When CdMg4O5 (I-4m2) is calculated with r2SCAN+rVV10, the atomic volume is 13 Å3/atom.